Computed values

At the LAK + Landauer transport level, Mo at the grain boundary of a Σ7 (321)[-111] symmetric tilt bicrystal of fcc Rh (taking the place of rhodium atoms, 1.23 solute atoms per square nanometre) (remark: the same calculation in r2SCAN missed its lab check on pure metals' clean boundaries; the solute hardly binds there; the solute's site lies off the boundary plane; may not be converged) shows a specific resistance added to the clean boundary's of 0.043 fΩ m², a specific resistance of 0.538 fΩ m², a mean electron reflection probability of 55.6 % and a Landauer conductance per area of 1.034 ×10¹⁵ S/m².
According to r²SCAN + Landauer transport, substitutional Mo on the Sc sublattice at the Σ11 (113)[1-10] symmetric tilt boundary in L12 Al3Sc (1.81 solute atoms/nm²) (remark: this method missed its lab check on pure metals' clean boundaries; may not be converged) has a specific resistance added to the clean boundary's of -0.12 fΩ m², a specific resistance of 1.62 fΩ m², a mean electron reflection probability of 48.2 % and a Landauer conductance per area of 0.2968 ×10¹⁵ S/m².
At the PBEsol + Landauer transport level, Co at the (114)[1-10] Σ9 STGB of fcc Ir (taking the place of iridium atoms, 0.8 solute atoms per square nanometre) (remark: the same calculation in r2SCAN missed its lab check on pure metals' clean boundaries; a lower structure may exist; what a magnetic solute adds depends strongly on the functional; the functionals differ on the solute's moment; may not be converged) shows a specific resistance added to the clean boundary's of 0.001 fΩ m², a specific resistance of 0.544 fΩ m², a mean electron reflection probability of 52.9 % and a Landauer conductance per area of 0.9711 ×10¹⁵ S/m².
According to PBEsol + Landauer transport, the Sn_Ni substitutional defect at the (011) twin boundary of MnP-type NiSi (3.01 solute atoms/nm²) (remark: the same calculation in r2SCAN missed its lab check on pure metals' clean boundaries; the solute changed the boundary's structure; may not be converged) has a specific resistance added to the clean boundary's of 0.39 fΩ m², a specific resistance of 2.17 fΩ m², a mean electron reflection probability of 55.3 % and a Landauer conductance per area of 0.2548 ×10¹⁵ S/m².
At the PBEsol+SOC + Landauer transport level, Ti at the Σ9 (221)[1-10] symmetric tilt grain boundary in bcc W (substituting for W, 1.11 solute atoms per nm²) (remark: the same calculation in r2SCAN missed its lab check on pure metals' clean boundaries; may not be converged) shows a specific resistance added to the clean boundary's of 0.050 fΩ m², a specific resistance of 1.99 fΩ m², a mean electron reflection probability of 60.9 % and a Landauer conductance per area of 0.3051 ×10¹⁵ S/m².
At the PBEsol + Landauer transport level, Ru substituting for Mo at the (112)[1-10] symmetric tilt grain boundary in C11b MoSi2 (4.89 solute atoms per nm²) (remark: the same calculation in r2SCAN missed its lab check on pure metals' clean boundaries; the functionals differ widely on the added resistance; may not be converged; sensitive to the cell, as the crystal has few channels) shows a specific resistance added to the clean boundary's of 9.4 fΩ m², a specific resistance of 23.1 fΩ m², a mean electron reflection probability of 77.0 % and a Landauer conductance per area of 0.03326 ×10¹⁵ S/m².
At the LAK + Landauer transport level, the Ti impurity in the coherent twin boundary (Σ3 [1-10](111) symmetric tilt) of FCC Al (taking the place of aluminum atoms, 7.24 solute atoms per square nanometre) (remark: the same calculation in r2SCAN missed its lab check on pure metals' clean boundaries; the solute hardly binds there; the solute's site lies off the boundary plane; may not be converged) shows a specific resistance added to the clean boundary's of 0.719 fΩ m², a specific resistance of 0.854 fΩ m², a mean electron reflection probability of 53.9 % and a Landauer conductance per area of 0.6316 ×10¹⁵ S/m².
At the r²SCAN + Landauer transport level, Ag solute at the (20-21)[1-210] STGB in hcp Ru (taking the place of ruthenium atoms, 4.18 solute atoms per square nanometre) (remark: this method missed its lab check on pure metals' clean boundaries; may not be converged) shows a specific resistance added to the clean boundary's of 0.239 fΩ m², a specific resistance of 0.706 fΩ m², a mean electron reflection probability of 51.4 % and a Landauer conductance per area of 0.7291 ×10¹⁵ S/m².
According to LDA + Landauer transport, Mn at the Σ13 (431)[-111] symmetric tilt grain boundary in bcc Mo (substituting for Mo, 0.99 solute atoms per nm²) (remark: the same calculation in r2SCAN missed its lab check on pure metals' clean boundaries; what a magnetic solute adds depends strongly on the functional; the functionals differ on the solute's moment; may not be converged; its magnetic state is unsure) has a specific resistance added to the clean boundary's of 0.003 fΩ m², a specific resistance of 0.760 fΩ m², a mean electron reflection probability of 48.5 % and a Landauer conductance per area of 0.6390 ×10¹⁵ S/m².
According to LAK + Landauer transport, P at the Σ11 (332)[1-10] STGB in fcc Cu (taking the place of copper atoms, 0.83 solute atoms per square nanometre) (remark: the same calculation in r2SCAN missed its lab check on pure metals' clean boundaries; may not be converged) has a specific resistance added to the clean boundary's of 0.068 fΩ m², a specific resistance of 0.255 fΩ m², a mean electron reflection probability of 22.2 % and a Landauer conductance per area of 0.8716 ×10¹⁵ S/m².
At the LAK + Landauer transport level, Mo occupying the Al sublattice at the Σ9 (221)[1-10] symmetric tilt boundary of CsCl-structured NiAl (4.06 solute atoms/nm²) (remark: the same calculation in r2SCAN missed its lab check on pure metals' clean boundaries; a lower structure may exist; may not be converged) shows a specific resistance added to the clean boundary's of 0.47 fΩ m², a specific resistance of 1.65 fΩ m², a mean electron reflection probability of 63.6 % and a Landauer conductance per area of 0.3853 ×10¹⁵ S/m².
According to r²SCAN + Landauer transport, Ta substituting for Si at the (113) twin boundary in C54 TiSi2 (1.4 solute atoms per nm², with a the shortest axis and c the longest) (remark: this method missed its lab check on pure metals' clean boundaries; may not be converged) has a specific resistance added to the clean boundary's of 0.060 fΩ m², a specific resistance of 1.73 fΩ m², a mean electron reflection probability of 51.0 % and a Landauer conductance per area of 0.2944 ×10¹⁵ S/m².
At the LDA + Landauer transport level, Mn substituting for Ru at the Σ5 (210)[001] symmetric tilt grain boundary in CsCl-type RuAl (0.84 solute atoms per nm²) (remark: the same calculation in r2SCAN missed its lab check on pure metals' clean boundaries; what a magnetic solute adds depends strongly on the functional; may not be converged) shows a specific resistance added to the clean boundary's of 0.15 fΩ m², a specific resistance of 1.83 fΩ m², a mean electron reflection probability of 71.0 % and a Landauer conductance per area of 0.3874 ×10¹⁵ S/m².